## Nb2O5(010) slab in No. 59, 13.0 Å film
r2SCAN results
ionisation energy: 6.1 eV
experimental value: Nb2O5 (phase not stated): ionisation energy 7.79 eV

## ordered AlSe0.5S0.5 in No. 160, sheet, 2 layers
PBE+D3(BJ) results
remark: doubtful
ionisation energy: 5.7 eV

## MgZnSe2 in P3m1, (11-20) surface, 8.2 Å film
HSE06@PBE results
ionisation energy: 6.7 eV

## Sb2AsPO8, sheet
r2SCAN results
remark: doubtful
ionisation energy: 6.9 eV

## HfSnS4(110) slab in No. 74, 10.3 Å film
LAK results
ionisation energy: 6.5 eV

## As2Te3 in No. 12, sheet, 1 layer
optB88-vdW results
ionisation energy: 4.8 eV

## 2H-CuScO2 in P63/mmc, (11-20) surface, 4.8 Å film
PBEsol results
ionisation energy: 4.2 eV

## Ge3H, sheet, with Cl for the outermost H
PBE+D3(BJ) results
ionisation energy: 6.0 eV